Calculated properties

Calculations on an O atom (bonded to 2 In and 2 Zn at 2.06 to 2.21 Å) in amorphous InGaZnO4 (cooled at 270 K/ps) (defect-free, quenched sample 6) with LAK on r2SCAN geometries (remark: such values missed their lab check; a learned potential made the glass) yield an electric quadrupole coupling constant C_Q of the O-17 nucleus of 4.29 MHz.
Calculations on the reaction O-[C4H12NSi]* + Ta(NMe2)5 → O-Ta(NMe2)4* + [C4H12NSi]NMe2 (Ta(NMe2)5 = pentakis(dimethylamido)tantalum) at a full inhibitor layer of bis(dimethylamino)dimethylsilane (bound by SiMe2(NMe2)2 + H* → SiC4H12N* + C2H7N; 2.1 per nm²) on amorphous SiO2 with 4.1 OH/nm² (1.45 nm² cell, gas at 10 Pa) with transition-state theory on HSE06-D3(BJ)//r2SCAN+rVV10 (remark: not checked against measurements; a higher saddle may lie on the way; an unconfirmed saddle; one patch of a glass that a learned potential made; the slab has a lower form; with estimated vibrations) yield a base-10 logarithm of the per-site net rate in s⁻¹ at 150 °C, assuming no competing reactions of -39.9, a base-10 logarithm of the per-site net rate in s⁻¹ at 250 °C, assuming no competing reactions of -33.4 and a base-10 logarithm of the per-site net rate in s⁻¹ at 350 °C, assuming no competing reactions of -29.0.